Task: estimate the RPBE ΔSCF on r2SCAN+rVV10 geometries result for a surface Mo atom (bonded to H and 10 Mo; level with the adsorbate-free surface's top heavy atom) beside reacted Hf(MeCp)2Me(OMe) (rearranged) on bare Mo(110) (coverage 0.65 per nm²) (remark: its lab check passed, but had no case like this; other products may be lower).
Answer: BE(Mo 3d5/2) relative to the Fermi edge with single-line experimental calibration 227.71 eV and Mo 3d5/2 binding energy shift relative to the substrate peak -0.19 eV